P for Si in plane 5 (site 3, with 4 Si as neighbours) at a contact of amorphous Ti0.50(Si,Ge)0.50 on Si0.5Ge0.5, wide sample 4 / a tunnelling model on HSE06 + spin-orbit coupling / log10 of the contact resistivity in Ω cm² -9.21